optB88-vdW//rev-vdW-DF2 predicts that MoO3 adsorbed on Mo(321) (remark: the same calculation in rev-vdW-DF2 missed its lab check on binding energies) has a Gibbs adsorption energy within the harmonic approximation at 200 °C and 10 Pa of -5.94 eV, a Gibbs adsorption energy within the harmonic approximation at 300 °C and 10 Pa of -5.66 eV and a Gibbs adsorption energy within the harmonic approximation at 400 °C and 10 Pa of -5.38 eV.